Calculated properties

ordered Zr0.5Ti0.5V2N (Imma); r²SCAN; formation energy -0.97 eV/atom